First-principles data

Within r²SCAN, monoclinic Sn4Ag3 (C2/m) is found to have an Ag 4d PDOS at EF (states/eV/Ag atom) of 0.060, a Sn 5s PDOS at EF (states/eV/Sn atom) of 0.089 and a Sn 5p PDOS at EF (states/eV/Sn atom) of 0.43.
BaGa2Sn (Pnma) was studied in r²SCAN, where its Ba 5d PDOS at EF (states/eV/Ba atom) equals 0.29, its Ga 4s PDOS at EF (states/eV/Ga atom) equals 0.042, its Ga 4p PDOS at EF (states/eV/Ga atom) equals 0.21, its Sn 5s PDOS at EF (states/eV/Sn atom) equals 0.078 and its Sn 5p PDOS at EF (states/eV/Sn atom) equals 0.18.
Within r²SCAN, orthorhombic Au3Sr3Ge2 (Cmcm) is found to have a Sr 4d PDOS at EF (states/eV/Sr atom) of 0.22, an Au 5d PDOS at EF (states/eV/Au atom) of 0.073, a Ge 4s PDOS at EF (states/eV/Ge atom) of 0.014 and a Ge 4p PDOS at EF (states/eV/Ge atom) of 0.47.
orthorhombic Ta3SiN (Cmcm) was studied in r²SCAN, where its Ta 5d PDOS at EF (states/eV/Ta atom) equals 0.45, its Si 3p PDOS at EF (states/eV/Si atom) equals 0.086 and its N 2p PDOS at EF (states/eV/N atom) equals 0.11.
Within r²SCAN, orthorhombic Ga4CoLa (Pmma) is found to have a La 5d PDOS at EF (states/eV/La atom) of 0.30, a La 4f PDOS at EF (states/eV/La atom) of 0.065, a Co 3d PDOS at EF (states/eV/Co atom) of 0.45, a Ga 4s PDOS at EF (states/eV/Ga atom) of 0.055 and a Ga 4p PDOS at EF (states/eV/Ga atom) of 0.090.
Within r²SCAN, orthorhombic Al3Zn2Ag (Cmc21) is found to have an Ag 4d PDOS at EF (states/eV/Ag atom) of 0.036, a Zn 3d PDOS at EF (states/eV/Zn atom) of 0.010 and an Al 3p PDOS at EF (states/eV/Al atom) of 0.23.
hexagonal Ga2Sm (P6/mmm) was studied in r²SCAN, where its Sm 5d PDOS at EF (states/eV/Sm atom) equals 0.75, its Ga 4s PDOS at EF (states/eV/Ga atom) equals 0.009 and its Ga 4p PDOS at EF (states/eV/Ga atom) equals 0.17.
Within r²SCAN, Ti2Sn3 (Cmce) is found to have a Ti 3d PDOS at EF (states/eV/Ti atom) of 0.70, a Sn 5s PDOS at EF (states/eV/Sn atom) of 0.016 and a Sn 5p PDOS at EF (states/eV/Sn atom) of 0.15.